[ωB97M-V//PBE0-D3(BJ)] gas-phase reaction VO(OiPr)3 + HF → VOF(OiPr)2 + iPrOH (remark: not checked against measurements): 298 K reaction enthalpy = -20.8 kJ/mol, reaction Gibbs free energy at 298 K and 1 bar = -40 kJ/mol, reaction Gibbs free energy at 500 K and 1 bar = -55 kJ/mol, reaction Gibbs free energy at 700 K and 1 bar = -70 kJ/mol
[PW6B95-D3(BJ)//ωB97X-D3(BJ)] bimolecular oxidative-addition reaction between Ru(CO)3(g) and CH4(g) producing RuH(CH3)(CO)3(g) (remark: the same calculation in ωB97M-V missed its lab check on transition metals' reaction enthalpies): ΔHr(T = 298 K) = -46.4 kJ/mol
[CCSD(T)//ωB97X-D3(BJ)] formation of SiH2Cl and CH3Cl from SiH2Cl2 and CH3 via gas-phase abstraction: ΔHr(T = 298 K) = 115.1 kJ/mol
[r2SCAN-D4//PBE0-D3(BJ)] gas-phase reaction MoO2I2 + SiH4 → MoO2HI + SiH3I (remark: not checked against measurements): 298 K reaction enthalpy = 73.2 kJ/mol
[rev-vdW-DF2//PBE0-D3(BJ)] gas-phase reaction CH3CH(CH3)NCCH2 → CH3CHCH3 + CH2CN (remark: not checked against measurements): ΔHr(T = 298 K) = 231.2 kJ/mol
[ωB97M-V//PBE0-D3(BJ)] gas-phase reaction PtO2 → PtO + O (remark: not checked against measurements): ΔHr(T = 298 K) = 416.7 kJ/mol
[PBE0-D3(BJ)] gas-phase reaction Hhfac → CF3CCC(CF3)O + H2O, Hhfac: hexafluoroacetylacetone (enol), hfac: hexafluoroacetylacetonate (remark: not checked against measurements): ΔHr(T = 298 K) = 228.1 kJ/mol, reaction entropy at 298 K and 1 bar = 189 J/(mol K)
[optB88-vdW//PBE0-D3(BJ)] the gas-phase reaction cyclo[CH(CH3)CH2CH2CH2CH2CH2] → cyclo[CH2CH2CH2CH2CH2CH] + CH3: ΔHr(T = 298 K) = 354.1 kJ/mol
[CCSD(T)//PBE0-D3(BJ)] gas-phase reaction BiH2(SH) → BiH + H2S (remark: not checked against measurements; spin-orbit coupling is treated only roughly): 298 K reaction enthalpy = 46.3 kJ/mol
[PBE0-D3(BJ)//ωB97X-D3(BJ)] gas-phase abstraction WH2Cp2 + H → WHCp2 + H2 (remark: the same calculation in ωB97M-V missed its lab check on transition metals' reaction enthalpies; strong spin-orbit coupling is left out): ΔHr(T = 298 K) = -119.0 kJ/mol
[CCSD(T)//PBE0-D3(BJ)] gas-phase reaction SiF3(StBu) → SiF3(SH) + Me2C=CH2 (remark: not checked against measurements): 298 K reaction enthalpy = 76.9 kJ/mol
[ωB97M(2)//PBE0-D3(BJ)] gas-phase reaction RuCpEt(CO)2 + H2 → RuCpH(CO)2 + C2H6 (remark: not checked against measurements): 298 K reaction enthalpy = -75.8 kJ/mol
[r2SCAN-D4//ωB97X-D3(BJ)] gas-phase reaction HfI4 + Si(CH3)(OSiH3)3 → Hf(CH3)I3 + SiI(OSiH3)3, second reactant: a molecular model of a methyl; surface modeled: a low-k organosilicate (remark: not checked against measurements): ΔHr(T = 298 K) = 103.6 kJ/mol
[ωB97M-V//PBE0-D3(BJ) in PySCF] gas-phase reaction Rh(C2H4)2(acac) → Rh(C2H4)2 + acac, acac: acetylacetonate (remark: not checked against measurements; unsure, as CCSD(T) disagrees): ΔHr(T = 298 K) = 351.5 kJ/mol
[ωB97M-V//PBE0-D3(BJ)] the gas-phase reaction Al(iPr-amd)(CH3)2 → Al(CH3)2 + iPr-amd, iPr-amd: N,N'-diisopropylacetamidinate (remark: not checked against measurements): ΔHr(T = 298 K) = 516.9 kJ/mol
[ωB97M-V//PBE0-D3(BJ)] gas-phase reaction Hf(OiPr)4 + NH3 → Hf(NH2)(OiPr)3 + iPrOH (remark: not checked against measurements): 298 K reaction enthalpy = 73.5 kJ/mol, reaction Gibbs free energy at 298 K and 1 bar = 64 kJ/mol, reaction Gibbs free energy at 500 K and 1 bar = 54 kJ/mol, reaction Gibbs free energy at 700 K and 1 bar = 44 kJ/mol
[ωB97M-V//ωB97X-D3(BJ)] Cl + AlH(CH3)2 → HCl + Al(CH3)2 (abstraction, gas phase): ΔHr(T = 298 K) = -67.8 kJ/mol, Gibbs free energy of reaction at 100 °C and 1 bar = -73.6 kJ/mol, Gibbs free energy of reaction at 200 °C and 1 bar = -75.3 kJ/mol, Gibbs free energy of reaction at 300 °C and 1 bar = -76.8 kJ/mol, Gibbs free energy of reaction at 400 °C and 1 bar = -78.2 kJ/mol
[CCSD(T)//PBE0-D3(BJ)] gas-phase reaction AlCl2(NHEt) → AlCl2(NH2) + C2H4 (remark: not checked against measurements): 298 K reaction enthalpy = 60.0 kJ/mol
[rev-vdW-DF2//PBE0-D3(BJ)] gas-phase reaction Nb((CH3)3CN)(N(CH3)2)3 → Nb(N(CH3)2)3 + (CH3)3CN (remark: not checked against measurements; a species has a lower, rearranged form): ΔHr(T = 298 K) = 563.6 kJ/mol
[CCSD(T)//PBE0-D3(BJ)] gas-phase reaction GaH2(NHMe) → GaH3 + HN=CH2 (remark: not checked against measurements): 298 K reaction enthalpy = 159.3 kJ/mol
[CCSD(T)//PBE0-D3(BJ)] gas-phase reaction TiI4 → TiI3 + I (remark: not checked against measurements): ΔHr(T = 298 K) = 249.1 kJ/mol
[PBE0-D3(BJ)] the gas-phase reaction BH2F → BHF + H (remark: not checked against measurements): ΔHr(T = 298 K) = 419.6 kJ/mol, reaction entropy at 298 K and 1 bar = 120 J/(mol K)
[ωB97M-V//PBE0-D3(BJ)] gas-phase reaction Al(dmap)Cl2 → Al(CH3N(CH2)CH3)Cl2 + CH3CHO, dmap: 1-dimethylamino-2-propoxide (remark: not checked against measurements): ΔHr(T = 298 K) = 272.4 kJ/mol
[r2SCAN-D4//PBE0-D3(BJ)] the gas-phase reaction Hacac → CH3C(O)CHC(CH2)OH + H, Hacac: acetylacetone (enol) (remark: not checked against measurements): ΔHr(T = 298 K) = 362.7 kJ/mol